Task: estimate the r2SCAN meta-GGA result for the point defect Vac_O^× (6-fold site) in tetragonal EuTa2O6 in No. 123 (supercell size: 36 atoms, reference: pure elements).
Answer: formation energy 6.16 eV

Task: estimate the r2SCAN meta-GGA result for the point defect Vac_In^× (site 3 of 5) in orthorhombic In5Ga2P5As2 in No. 44 (supercell size: 28 atoms, reference: pure elements).
Answer: formation energy 3.71 eV